First-principles data

Q: What does r2SCAN meta-GGA give for Rb₂Ag₄S₃ (space group C2/m)?
A: The energy above hull (E_hull) is 1 meV/atom, the crystal binding energy relative to isolated atoms is 3.03 eV/atom and the density is 5.30 g cm⁻³.

Q: What does r2SCAN meta-GGA give for Ba₂(OH)₂BrCl (space group P3m1)?
A: The energy above hull (E_hull) is 13 meV/atom, the crystal binding energy relative to isolated atoms is 4.40 eV/atom and the density is 3.84 g cm⁻³.